GaAlPSb in Pmm2 / DFT-HSE06 (remark: doubtful: the step to a band edge, which was taken from another method's bands, may not hold here) / calculated minimum vertical band gap 1.109 eV
body-centered cubic sodium, under biaxial strain of +0.5% in the (110) plane / DFT-PBE / calculated Eg 0.00 eV; vs experimental value: unstrained Na (bcc, Im-3m): band gap 0 eV (a metal, no gap)